| formula | case | functional | remark | formation energy relative to bulk rutile (P42/mnm) phase and gas-phase NH3 and H2O at 0 K [meV per cation] |
|---|---|---|---|---|
| a free-standing (101) film of 6 cation layers cut from rutile (P42/mnm) TiO2 | 2×1 cell, with 1 × (3 O replaced by 2 N) on each face per 50 Å² cell | r²SCAN on r²SCAN+rVV10 geometries | not checked against measurements; these methods wrongly put other TiO2 phases below rutile | 591.2 |